PET-MAD-S 1.6 (machine-learned potential) predicts that In3BP3Sb (Amm2) has a Debye temperature Θ_D from the average sound velocity of 307.7 K.
r2SCAN gives K2O (P42/mnm) (remark: without LO-TO splitting) a highest-frequency Γ mode without LO–TO splitting of 277 cm⁻¹.
MACE-MPA-0 (machine-learned potential) gives Mn3MgSe3Te (P3m1) (remark: not the ground state) a ΔH_f of -0.56 eV per atom.
N12 predicts that Rb2AgAuTe2 (P-6m2) (on the lattice of K2AgAuTe2) has a calculated band gap E_g of 0.00 eV.
WC gives Ir2Ti2Ca (I4/mmm) (at 7.5 GPa) a calculated band gap E_g of 0.00 eV.
LDA gives ordered Sc0.25Ga0.25Al0.5N (R3m) (+1.5% biaxial strain in the (0001) plane) a calculated band gap E_g of 2.80 eV.
HISS gives Sn3NO4F3 (R3) (at 2.5 GPa) an atomic volume of 15.9 Å^3/atom.
optB88-vdW gives Ag2TeI4 (I4/m) an atomic volume of 37.3 Å^3/atom.
LC-ωPBE gives IrAuSe2 (R-3m) an atomic volume of 21.2 Å^3/atom.
AM05 gives BiZn2S (R-3m) a lowest ω_opt(Γ) (< 0 if imaginary) of 69.56 cm⁻¹.
HISS predicts that ordered Ta1.5Nb0.5HfC3 (P3m1) has an atomic volume of 11.4 Å^3/atom.
PBEsol gives akimotoite (MgSiO3) (R-3) (+4.5% uniaxial strain along [0001], other dimensions held) an energy difference ΔE with respect to the unstrained lattice of 17.48 meV per atom and a σ (uniaxial, tension positive) of 13.96 GPa.
LDA predicts that AuPO4 (I-4) (on the lattice of AuAsO4) has a calculated E_g^dir of 1.831 eV.
r2SCAN predicts that chalcostibite CuSbS2 (Pnma) (-1% biaxial strain in the (001) plane) has a longest Cu bond length in the first coordination shell of 2.299 angstrom and a strain along the (001) plane normal of 0.869 %.
PBEsol predicts that ordered AlP0.6Sb0.4 (R3m) (remark: doubtful: differences from other cells or methods may come from unequal k-meshes, smearings or other settings; without LO-TO splitting) has a highest-frequency Γ mode without LO–TO splitting of 431 cm⁻¹.
BEEF-vdW gives β-KrF2 (P42/mnm) (at 2 GPa) a lowest ω_opt(Γ) (< 0 if imaginary) of 37.84 cm⁻¹.
r2SCAN predicts that MgS (F-43m) has a calculated band gap E_g of 4.14 eV.
r2SCAN+D3(BJ) gives ordered CuGaS1.5Te0.5 (P3m1) a ΔH_f of -0.33 eV per atom.
HSE06 gives ordered Hf0.75Zr0.25GeSb (I4mm) (at 1 GPa) a DOS near E_F (about ±0.4 eV) of 0.273 states/eV per atom.
LAK predicts that SnZn2Ti (P4/mmm) has a DOS near E_F (about ±0.2 eV) of 0.308 states/eV per atom and a mean Fermi velocity ⟨v_F⟩ of 6.286 10⁵ m/s.
PET-OMAD-S (machine-learned potential) predicts that alpha-SnS (+2% biaxial strain in the (100) plane, other dimensions held) (remark: doubtful: it relaxed to a cell whose proportions differ from the given one's by over 8%) has an energy difference ΔE with respect to the unstrained lattice of 5.555 meV per atom and a ⟨σ_∥⟩ (tension positive) of 1.772 GPa.
PBEsol predicts that ordered Li3Sb0.5As0.5 (P-6m2) (1 + 1 superlattice) has a mass per unit volume of 2.823 g/cm³, a ⟨d_NN⟩ of 2.583 angstrom, a lattice parameter along the a axis of 4.497 angstrom, a c-axis lattice parameter of 8.003 angstrom, a mean Sb–neighbor distance (11 nearest neighbors) of 2.810 angstrom and a mean As–neighbor distance (11 nearest neighbors) of 2.759 angstrom.
PET-OMat-S (machine-learned potential) predicts that AlB2-type ScB2 (P6/mmm) (+1.6% biaxial strain in the (0001) plane, other dimensions held) has a lowest ω_opt(Γ) (< 0 if imaginary) of 395.4 cm⁻¹.
N12-SX predicts that Sc3NbO (Pm-3m) has a DOS near E_F (about ±0.2 eV) of 0.815 states/eV per atom.
PBEsol+DMFT predicts that Heusler FeCo2Ge (Fm-3m) (-0.8% uniaxial strain along [111]) has a largest lasting magnetic moment of any d shell in the paramagnetic regime of 2.568 Bohr magnetons and a max. instantaneous d moment of 2.757 Bohr magnetons.
MS-PBEl predicts that AgBPbO4 (I-4) has an atomic volume of 14.5 Å^3/atom.
PBEsol predicts that NiGaAl (F-43m) has a ρ(300 K) of 5.7 μΩ cm.
MACE-MPA-0 (machine-learned potential) predicts that GaAl3N2P2 (P3m1) (+4.5% biaxial strain in the (0001) plane) (remark: without LO-TO splitting) has a highest-frequency Γ mode without LO–TO splitting of 650 cm⁻¹.
MS1 gives Al2CoIr (Fm-3m) an atomic volume of 12.5 Å^3/atom.
PBEsol predicts that Mg2SrO3 (P-3m1) has an ε(0) of 14.9.
r2SCAN predicts that Ga2CoY (Cmcm) has a lowest ω_opt(Γ) (< 0 if imaginary) of 91.54 cm⁻¹.
HSE06 gives Al3Ru2Mg (P4/mmm) (remark: doubtful: it includes the strain energy of another functional's geometry) a ΔH_f of -0.67 eV per atom.